Computed values

* w-AlN, chlorine on the nitrogen site, charge -1, spin 1/2, about Cs symmetry, nucleus: Al with 4 N at 1.83 to 1.90 Å, 5.22 Å from the atom with the most spin, mean of 4 alike: r²SCAN on HSE06 geometries quadrupole coupling eQVzz/h of ²⁷Al -3.61 MHz, net spin on the atom (in its Voronoi cell) 0.005 electrons
* θ-Al2O3 (C2/m), vacancy of Al, charge -2, spin 1/2, on the Al site with 4 O at a mean 1.77 Å, about Cs symmetry, nucleus: Al with 4 O at 1.75 to 1.80 Å, 3.13 Å from the atom with the most spin, mean of 2 alike: PBEsol on HSE06 geometries quadrupole coupling eQVzz/h of ²⁷Al 5.62 MHz, net spin on the atom (in its Voronoi cell) -0.001 electrons